First-principles data

DFT-r2SCAN run on Ag2InBSe4 in I-4 finished: density = 5.81 g/cm³, energy above competing phases = 32 meV/atom, cohesive energy = 3.38 eV/atom
r2SCAN+U run on TiVO3 in R3c finished: density = 4.69 g/cm³, energy above competing phases = 16 meV/atom